DFT results

Within HSE06 on r2SCAN geometries, an O atom (bonded to 1 In, 1 Ga and 2 Zn; 3.91 Å from the defect) at an O vacancy (charge +2; the missing O was bonded to 1 In, 1 Ga and 1 Zn; nearest metals Ga at 2.1 Å, In at 2.5 Å, Zn at 2.5 Å, In at 3.3 Å and Ga at 3.4 Å) in low-density amorphous InGaZnO$_{4}$ (4.75 g/cm³) (remark: such values missed their lab check; a learned potential made the glass) is found to have a NQCC C_Q for ¹⁷O of -1.47 MHz.